Crystal, System, Theory, Remark, Result
an O vacancy near the interface of Al2O3 on Al0.25Ga0.75N(0001), "1.1 Å into the amorphous Al2O3 from interface 2, the N face, (000-1), of Al0.25Ga0.75N against Al2O3, at a site bonded to 3 Al", TASK, one site in one model; a metastable level in HSE06; a nearby site is lower; a lower state of another sort isn't counted; the defect moves or rebonds away from this site; a lower structure may be missing; the same calculation in HSE06 missed its lab check, +2/+1 trap level above the Al0.25Ga0.75N valence band edge 1.03 eV
an N vacancy near the interface of Si3N4 on the polar faces of Al0.25Ga0.75N, "3.7 Å into the amorphous Si3N4 from interface 2, the N face, (000-1), of Al0.25Ga0.75N against Si3N4, at a site bonded to 3 Si", TASK, one site in one model; includes a wider rearrangement of the stack; the carrier is trapped on other atoms nearby; not converged with the cell's size; the same calculation in HSE06 missed its lab check, 0/-1 trap level above the Al0.25Ga0.75N valence band edge 1.49 eV